Computed values

1. trigonal Ge$_2$SbGaTe$_5$ (space group P3m1, No. 156), P3m1 ordering, 10% unlike pairs: MACE-MPA-0 (machine-learned potential) (remark: doubtful: it includes the strain energy of another functional's geometry) energy relative to the P3m1 order with 20% unlike pairs 13.68 meV/atom
2. MgHgZn2S4 (space group P3m1), P3m1 order with 30% unlike pairs: DFT-PBE energy relative to the P3m1 order with 20% unlike pairs 0.653 meV/atom
3. Nb2Se3Te (space group P-6m2), P3m1 order with 15% unlike pairs: PBE+D3(BJ) energy relative to the P3m1 order with 20% unlike pairs 1.495 meV/atom
4. trigonal W$_2$S$_3$Te (space group P-3m1, No. 164), P3m1 ordering, 5% unlike pairs: PBE+D3(BJ) energy relative to the P3m1 order with 20% unlike pairs 4.690 meV/atom
5. trigonal YGe$_2$SbTe$_5$ (space group P3m1, No. 156), P3m1 ordering, 40% unlike pairs: SevenNet-0 (machine-learned potential) (remark: doubtful: it includes the strain energy of another functional's geometry) energy relative to the P3m1 order with 20% unlike pairs 7.247 meV/atom
6. hexagonal TaW$_2$Mo$_2$C$_5$ (space group P-6m2, No. 187), P-6m2 ordering, 7% unlike pairs: PET-MAD-S 1.6 (machine-learned potential) energy relative to the P3m1 order with 20% unlike pairs -1.614 meV/atom
7. ScGaAl2N4 (space group P3m1), P3m1 order with 30% unlike pairs: DFT-PBEsol energy relative to the P3m1 order with 20% unlike pairs 4.557 meV/atom
8. Nb2S3Se (space group P-6m2), P3m1 order with 15% unlike pairs: PBE+D3(BJ) energy relative to the P3m1 order with 20% unlike pairs 4.127 meV/atom